DFT results

When a neutral missing Nb atom in AlGaNb6 (Pm-3, no. 200) (32-atom supercell, referenced to the pure elements) is calculated with DFT (PBEsol), the defect formation enthalpy ΔH_f is 2.1 eV. We ran DFT (PBEsol) on a neutral missing Cd atom (site 4 of 6) in Cd6STe5 (P3m1, no. 156) (36-atom supercell, referenced to the pure elements) and found that its defect formation enthalpy ΔH_f is 2.3 eV. We ran DFT (PBEsol) on neutral H at an interstitial site in Cu2MgRh (P4/mmm, no. 123) (32-atom supercell, referenced to the pure elements) and found that its defect formation enthalpy ΔH_f is -0.5 eV. When a neutral Hg-on-Cd antisite in CdHgZn2S4 (I-4) (32-atom cell, from the pure elements) is calculated with DFT-LDA (remark: doubtful: it includes the strain energy of another functional's geometry), the defect formation enthalpy ΔH_f is 0.7 eV. We ran DFT (PBEsol) on a neutral missing O atom (site 3 of 3) in Ni2O7P2 (C2/m, no. 12) (33-atom supercell, referenced to the pure elements) (remark: not the ground state) and found that its defect formation enthalpy ΔH_f is 3.9 eV. When a neutral Sb-on-Au antisite in AuInSb (F-43m) (48-atom cell, from the pure elements) is calculated with optB88-vdW (remark: doubtful: it includes the strain energy of another functional's geometry), the defect formation enthalpy ΔH_f is 1.0 eV. We ran HSE06 hybrid DFT on a neutral missing C atom in CHf4N3 (P4/mmm, no. 123) (32-atom supercell, referenced to the pure elements) (remark: doubtful: it includes the strain energy of another functional's geometry) and found that its defect formation enthalpy ΔH_f is 1.9 eV. We ran MACE-MPA-0 (machine-learned potential) on a neutral missing Cl atom in AgCl6CsSn (P312, no. 149) (27-atom supercell, referenced to the pure elements) and found that its defect formation enthalpy ΔH_f is 1.6 eV. We ran r²SCAN+D3(BJ)+SOC on a neutral Sb interstitial in As3Sb3Sc10 (P-62m, no. 189) (32-atom supercell, referenced to the pure elements) (remark: doubtful: it includes the strain energy of another functional's geometry) and found that its defect formation enthalpy ΔH_f is -1.9 eV. When neutral C at an interstitial site in Fe3Ga3Mn2 (Pmmm, no. 47) (32-atom supercell, referenced to the pure elements) is calculated with r2SCAN meta-GGA, the defect formation enthalpy ΔH_f is 0.5 eV. We ran DFT (PBEsol) on a neutral missing Zn atom in LaPSZn (R-3m, no. 166) (32-atom supercell, referenced to the pure elements) (remark: doubtful) and found that its defect formation enthalpy ΔH_f is 2.3 eV. When neutral H at an interstitial site in Ba5Sr4 (I4/mmm, no. 139) (Ba-rich case, periodic cell with 27 atoms) is calculated with PET-OMat-S (machine-learned potential), the defect formation enthalpy ΔH_f is -0.6 eV. When a neutral Y-on-La antisite in LaO3Y (P-6m2, no. 187) (45-atom supercell, referenced to the pure elements) is calculated with HSE06 hybrid DFT (remark: doubtful: it includes the strain energy of another functional's geometry), the defect formation enthalpy ΔH_f is -0.4 eV. We ran DFT (PBEsol) on a neutral missing Mg atom in BMgO3Rb (P2_13, no. 198) (24-atom supercell, referenced to the pure elements) and found that its defect formation enthalpy ΔH_f is 8.5 eV. When a neutral Ga-on-Zn antisite (site 1 of 2) in GaO4Zn3 (I-42m, no. 121) (32-atom supercell, referenced to the pure elements) is calculated with DFT (PBEsol), the defect formation enthalpy ΔH_f is 0.9 eV. When a neutral missing Pd atom (next to 9 Pd and 3 Pt) in Pd5Pt2 (C2/m, no. 12) (Pd-rich case, periodic cell with 28 atoms) is calculated with PET-OMAD-S (machine-learned potential), the defect formation enthalpy ΔH_f is 1.4 eV. When a neutral missing O atom (next to 1 Al and 1 V) in AlO4V (Pnc2, no. 30) (24-atom supercell, referenced to the pure elements) is calculated with HSE06 hybrid DFT, the defect formation enthalpy ΔH_f is 3.1 eV. We ran DFT-LDA on a neutral Al-on-Ag antisite (site 3 of 4) in Ag4Al7 (P1, no. 1) (Al-rich case, periodic cell with 33 atoms) (remark: doubtful: it includes the strain energy of another functional's geometry) and found that its defect formation enthalpy ΔH_f is 0.1 eV. When a neutral missing Hf atom in CHf4N5Zr2 (C2/m, no. 12) (36-atom supercell, referenced to the pure elements) is calculated with MS0 (remark: doubtful: it includes the strain energy of another functional's geometry), the defect formation enthalpy ΔH_f is 2.6 eV. We ran PET-MAD-S 1.6 (machine-learned potential) on a neutral Ge-on-Sn antisite in Ge3Sn2 (I4_1, no. 80) (Sn-rich case, periodic cell with 30 atoms) and found that its defect formation enthalpy ΔH_f is -0.1 eV. When a neutral Ru-on-Ge antisite in GaGeRu4Zn2 (P4/mmm, no. 123) (32-atom supercell, referenced to the pure elements) is calculated with vdW-DF-C09 (remark: doubtful: it includes the strain energy of another functional's geometry), the defect formation enthalpy ΔH_f is 1.7 eV. When neutral Kr at an interstitial site in Al4MgPd3Y2 (P-4m2, no. 115) (30-atom supercell, referenced to the pure elements) is calculated with rMS-RPBEl (remark: doubtful: it includes the strain energy of another functional's geometry), the defect formation enthalpy ΔH_f is 6.0 eV. We ran DFT (PBEsol) on a neutral S vacancy (next to 5 Ca and 1 Sr) in SrCa4S5 (C2/m) (30-atom cell, from the pure elements) and found that its defect formation enthalpy ΔH_f is 4.9 eV. When a neutral N-on-C antisite in C3NY8 (R-3m, no. 166) (24-atom supercell, referenced to the pure elements) is calculated with DFT-LDA (remark: doubtful: it includes the strain energy of another functional's geometry), the defect formation enthalpy ΔH_f is -3.1 eV. We ran PET-OMat-S (machine-learned potential) on a neutral missing Sn atom in Ba4PSn (P4/mmm, no. 123) (24-atom supercell, referenced to the pure elements) and found that its defect formation enthalpy ΔH_f is 2.5 eV. When a neutral missing La atom in LaTe4Y3 (Cmmm, no. 65) (32-atom supercell, referenced to the pure elements) is calculated with SevenNet-0 (machine-learned potential), the defect formation enthalpy ΔH_f is 0.8 eV. We ran r²SCAN+SOC on a neutral Zr-on-Pd antisite in ZrPdAg (P63/mmc) (36-atom cell, from the pure elements) (remark: doubtful: it includes the strain energy of another functional's geometry) and found that its defect formation enthalpy ΔH_f is 2.7 eV. When a neutral missing K atom in CsKNaP (P-3m1, no. 164) (32-atom supercell, referenced to the pure elements) is calculated with PBEsol+D3 (remark: doubtful: it includes the strain energy of another functional's geometry), the defect formation enthalpy ΔH_f is 1.4 eV. We ran AM05 on a neutral missing Li atom in BiGeLiTe3 (P3m1, no. 156) (24-atom supercell, referenced to the pure elements) (remark: doubtful: it includes the strain energy of another functional's geometry) and found that its defect formation enthalpy ΔH_f is 1.8 eV. We ran r²SCAN+D4 on a neutral Hg vacancy in CsNaHgTe2 (C2/m) (30-atom cell, from the pure elements) (remark: doubtful: it includes the strain energy of another functional's geometry) and found that its defect formation enthalpy ΔH_f is 2.1 eV. We ran optPBE-vdW on a neutral missing P atom in NbPRh (Pnma, no. 62) (24-atom supercell, referenced to the pure elements) (remark: doubtful: it includes the strain energy of another functional's geometry) and found that its defect formation enthalpy ΔH_f is 2.4 eV. When a neutral missing N atom (site 3 of 4) in AlGa3N2P2 (P1, no. 1) (32-atom supercell, referenced to the pure elements) is calculated with r²SCAN+D4, the defect formation enthalpy ΔH_f is 2.5 eV.